| Compound | Space group | Method | Crystal density [g/cc] | Average distance from each atom to its closest neighbor [angstrom] | Lattice parameter a [angstrom] | Lattice parameter c [angstrom] | Mean bond length between the Pd site and its 12 nearest neighbours [angstrom] |
|---|---|---|---|---|---|---|---|
| Pd3Sn | I4/mmm | r²SCAN | 11.36 | 2.798 | 4.098 | 7.623 | 2.832 |